First-principles data

[DFT-PBEsol] rambergite (manganese sulfide), ↑↑↓↓: net spin moment = 0.00 μ_B/atom